First-principles data

H2O2 decomposition (H2O2* → 2 OH*) on Ir(111) predosed with 1.9 EtCp per nm², 1.61 nm² cell by r2SCAN+rVV10//rev-vdW-DF2 (remark: not checked against measurements) => reaction energy (each species adsorbed separately) -2.62 eV